Crystal  Space group  Method  Remark  ΔH_mix relative to MgSnGeO5 (Amm2) and MgSnSiO5 (Amm2) [meV/atom]
Mg2Sn2SiGeO10  Cm  rigid-ion Morse (force field)  doubtful: the cell and its end members may not have kept one structure  -0.025